Simulation summary

formula, space group, case, method, result
CrPt5P, "P4/mmm, #123", no spin, r²SCAN, density of states within about 0.4 eV of the Fermi level 1.048 states/eV per atom; energy relative to the ferromagnetic start 1715 meV per Cr atom
BeMg3Se2Te2, "Pmm2, #25", -, GGA-PBEsol, bulk modulus 47 GPa
Rh5Cu3, "Cmmm, #65", -, r2SCAN+rVV10, formation energy 0.11 eV per atom
Ga2Se2Te, "R3m, #160", on the lattice of Sb2Se2Te, optPBE-vdW, density of states within about 0.2 eV of the Fermi level 0.540 states/eV per atom
MgCdZn2O4, R3m, "+2% uniaxial strain along [0001], other dimensions held", MACE-MPA-0 (machine-learned potential), "energy relative to the unstrained cell 3.325 meV/atom; uniaxial stress, positive in tension 3.922 GPa"
Hg2MgZn3S6, Pm, -, r²SCAN, mean electron effective mass 0.16 electron masses
CoNi5, "P4/mmm, #123", +1% biaxial strain in the (001) plane, AM05, net magnetic moment 0.79 μB per atom
Ag2ZnSiO4, "C2/m, #12", -, r²SCAN, mean distance from the Ag site to its 2 nearest neighbours 2.107 Å